Simulation summary

Formula; Case; Theory; Remark; Lower limit of log10 of the uptake rate on TiN(100) over that on Si3N4 at 150 °C; Upper bound of the log10 uptake-rate ratio of TiN(100) to Si3N4 at 150 °C
bare TiN(100) substrate compared with an amorphous Si3N4 substrate exposing 4.3 NH2 and 4.3 NH sites per nm²; "initial uptake of (1-ethyl-1,4-cyclohexadiene)(ethylbenzene)ruthenium after the inhibitor trimethoxy(propyl)silane (100 Pa; a layer with a one-molecule gap in each cell wherever it stays), under 10 Pa of precursor"; transition-state theory on r2SCAN+rVV10 (no better than guessing on published processes); "this method missed its lab check on sticking probabilities; first steps on ideal surfaces, not a film's selectivity; one patch of a glass that a learned potential made; the limits are for a further step that takes 1 s or no time; the slab has a lower form; this approach missed its lab check on selectivity"; 10.5; 12.7